DFT results

When InGa3P3Sb (space group P3m1) (+1.6% biaxial strain parallel to (11-20)) is calculated with PET-OMat-S (machine-learned potential), the energy difference ΔE with respect to the unstrained lattice is 4.772 meV per atom and the mean in-plane normal stress in the tension-positive convention is 1.916 GPa.
When Cd8S6SeTe (space group R3m) (+2% axial strain along [0001] at fixed cross-section) is calculated with r2SCAN meta-GGA, the energy difference ΔE with respect to the unstrained lattice is 2.945 meV per atom and the stress along the uniaxial loading direction (positive for tension) is 1.747 GPa.